Calculated properties

Pt (platinum) (Fm-3m), O interstitial defect, lowest-energy state along the hop path by DFT (PBEsol) (remark: this method missed its lab check) -> relaxation volume 12.1 Å³
alpha-aluminum(III) oxide (R-3c), substitutional Sb impurity at the Al site, global-minimum configuration found for each charge state by DD-r2SCAN (remark: not checked against measurements) -> relaxation volume (charge 0) 13.8 Å³, slope of the formation energy with tensile biaxial strain in the (001) plane (charge 0) -519 meV/%, slope of the formation energy with tensile strain under uniaxial stress along [100] (charge 0) -183 meV/%
4H-carborundum (P6_3mc), N–vacancy defect pair (N_C–V_C), lowest-energy state along the hop path by r2SCAN meta-GGA (remark: a rival form or path lies close; not checked against measurements) -> relaxation volume (charge -1, Fermi level at the valence band top) -1.5 Å³, relaxation volume (charge -1, Fermi level at the conduction band bottom) -1.8 Å³
monoclinic hafnium(IV) oxide (P2_1/c), substitutional Mg impurity at the Hf site, global-minimum configuration found for each charge state by r2SCAN meta-GGA (remark: not checked against measurements) -> relaxation volume (charge -2, Fermi level at the valence band top) 2.8 Å³, relaxation volume (charge -2, Fermi level at the conduction band bottom) 1.0 Å³, slope of the formation energy with tensile biaxial strain in the (001) plane (charge -2, Fermi level at the valence band top) -50 meV/%, slope of the formation energy with tensile strain under uniaxial stress along [100] (charge -2, Fermi level at the valence band top) -89 meV/%
diamond cubic Si (Fd-3m), Cu on Si's site, in its lowest form at each charge by HSE06 hybrid DFT (remark: the spin is unsure) -> relaxation volume (charge 0) -3.1 Å³, slope of the formation energy with tensile biaxial strain in the (001) plane (charge 0, minimum over orientations) -42 meV/%, slope of the formation energy with tensile biaxial strain in the (001) plane (charge 0, maximum over orientations) 155 meV/%, slope of the formation energy with tensile strain under uniaxial stress along [110] (charge 0, minimum over orientations) -20 meV/%, slope of the formation energy with tensile strain under uniaxial stress along [110] (charge 0, maximum over orientations) 124 meV/%
wurtzite aluminium nitride (P6_3mc), Li–vacancy defect pair (Li_Al–V_N), global-minimum configuration found for each charge state by DD-r2SCAN (remark: not checked against measurements) -> relaxation volume (charge +1, Fermi level at the valence band top) 8.0 Å³, relaxation volume (charge +1, Fermi level at the conduction band bottom) 15.0 Å³, slope of the formation energy with tensile biaxial strain in the (001) plane (charge +1, Fermi level at the valence band top) -117 meV/%, slope of the formation energy with tensile strain under uniaxial stress along [100] (charge +1, Fermi level at the valence band top, minimum over orientations) -53 meV/%, slope of the formation energy with tensile strain under uniaxial stress along [100] (charge +1, Fermi level at the valence band top, maximum over orientations) -36 meV/%
wurtzite gallium mononitride, Pt interstitial defect, global-minimum configuration found for each charge state by DD-r2SCAN (remark: not checked against measurements) -> relaxation volume (charge 0) 22.5 Å³, slope of the formation energy with tensile biaxial strain in the (001) plane (charge 0) -494 meV/%, slope of the formation energy with tensile strain under uniaxial stress along [100] (charge 0, minimum over orientations) -198 meV/%, slope of the formation energy with tensile strain under uniaxial stress along [100] (charge 0, maximum over orientations) -103 meV/%
diamond-cubic germanium, As–H defect pair (As_Ge–H_i), global-minimum configuration found for each charge state by DD-r2SCAN -> relaxation volume (charge 0) 6.8 Å³, slope of the formation energy with tensile biaxial strain in the (001) plane (charge 0) -41 meV/%, slope of the formation energy with tensile strain under uniaxial stress along [110] (charge 0, minimum over orientations) -34 meV/%, slope of the formation energy with tensile strain under uniaxial stress along [110] (charge 0, maximum over orientations) -6 meV/%
baddeleyite (zirconium(IV) oxide), substitutional Co impurity at the Zr site, global-minimum configuration found for each charge state by r2SCAN meta-GGA (remark: not checked against measurements) -> relaxation volume (charge -1, Fermi level at the valence band top) -1.8 Å³, relaxation volume (charge -1, Fermi level at the conduction band bottom) -1.9 Å³
Mo2C (molybdenum hemicarbide) (Pbcn), vacancy-mediated Mo self-diffusion, diffusion of the host species, axis order a < c < b by r2SCAN meta-GGA -> relaxation volume (in the lowest state) -4.2 Å³, relaxation volume (at the transition state) -2.7 Å³
β-trisilicon tetranitride, substitutional Re impurity at the Si site, global-minimum configuration found for each charge state by r2SCAN meta-GGA (remark: not checked against measurements) -> relaxation volume (charge -1, Fermi level at the valence band top) 8.7 Å³, relaxation volume (charge -1, Fermi level at the conduction band bottom) 6.4 Å³, slope of the formation energy with tensile biaxial strain in the (001) plane (charge -1, Fermi level at the valence band top) -160 meV/%, slope of the formation energy with tensile strain under uniaxial stress along [100] (charge -1, Fermi level at the valence band top, minimum over orientations) -127 meV/%, slope of the formation energy with tensile strain under uniaxial stress along [100] (charge -1, Fermi level at the valence band top, maximum over orientations) -5 meV/%
HfZrO4 (hafnium zirconate) (Pc), N interstitial defect, ordered alloy, lowest-energy configuration along the migration path by r2SCAN meta-GGA (remark: a rival form or path lies close; not checked against measurements) -> relaxation volume (charge -3, Fermi level at the valence band top) 10.3 Å³, relaxation volume (charge -3, Fermi level at the conduction band bottom) 4.0 Å³